Calculated properties

1. η-AuSn4 [Ccce], (001) surface, 6.5 Å film: r²SCAN specific surface energy 0.4 J m-2
2. Bi₂NTi₆ [#164], (0001) face, thickness t = 14.4 Å: HISS average DOS within approximately ±0.2 eV of the Fermi level 0.699 states/eV per atom
3. RhAu8 [I4/mmm]: PET-OMat-S (machine-learned potential) enthalpy of formation 0.0 eV atom⁻¹
4. BiSiTe₃ [#162]: r2SCAN+D3(BJ) K_0 23 GPa
5. AsHf₂P [#160]: TM average DOS within approximately ±0.4 eV of the Fermi level 0.194 states/eV per atom
6. dreyerite (bismuth vanadate): HSE computed width of the largest electronic gap close to E_F 3.743 eV, computed ε(lowest unoccupied) − ε(highest occupied) 3.743 eV
7. Al₄Mo₃Nb [#107]: TM computed band gap 0.0 eV
8. Cd₃Mg₂Se₂Te₃ [#44]: GGA-PBEsol m_e* 0.11 m_e
9. MgRh₃Ti₂ [#123], Bᵢ⁰, relative to the pure elements, supercell of 24 atoms: HSE (remark: doubtful: it includes the strain energy of another functional's geometry) E_f 1.5 eV
10. Gd2B3C2 [Cmmm], (010) surface, 20.5 Å film: HSE computed band gap 0.0 eV
11. BaNiZnGe2 [F222]: SevenNet-0 (machine-learned potential) atomic volume 21 A^3/atom
12. La₄O₉Sr₃ [#146], Va_O⁰ (site 2 of 3), relative to the pure elements, supercell of 32 atoms: GGA-PBEsol E_f 5.8 eV